Calculated properties

tetragonal Al3PAs2 (space group I-4m2) was studied in GGA-PBEsol, where its elastic stiffness constant C13 equals 58.23 GPa, its elastic stiffness constant C33 equals 113.4 GPa, its elastic stiffness constant C44 equals 53.70 GPa, its Poisson's ratio (Voigt–Reuss–Hill average) equals 0.272, its Vickers hardness (empirical model) equals 6.260 GPa and its aggregate compressional wave velocity VP equals 6.348 km s⁻¹.
rhombohedral LuSiO (space group R-3m) was studied in GGA-PBEsol, where its elastic stiffness constant C13 equals 63.63 GPa, its elastic stiffness constant C33 equals 195.1 GPa, its elastic stiffness constant C44 equals 79.88 GPa, its median photon energy of the optical transitions equals 3.657 eV, its Poisson's ratio (Voigt–Reuss–Hill average) equals 0.247 and its aggregate compressional wave velocity VP equals 5.311 km s⁻¹.